Computed values

## Mo in Im-3m, Al-Cl pair (Al on Mo's site and Cl on Mo's site), 108-site supercell
RPBE on rescaled r2SCAN geometries results
remark: not checked against measurements; may not be converged with the k-mesh; only an order of magnitude, with no vibrational entropy
common logarithm of the equilibrium pair formation constant at 100 °C (pairs over the product of unbound solutes, each normalised per host atom, at infinite dilution): 0.8
common logarithm of the equilibrium pair formation constant at 400 °C (pairs over the product of unbound solutes, each normalised per host atom, at infinite dilution): 0.7